{"compound": "Nb6 V1 W5", "space_group": "Immm", "method": "r2SCAN meta-GGA", "magnetic moment [Bohr magnetons per atom]": 0.00}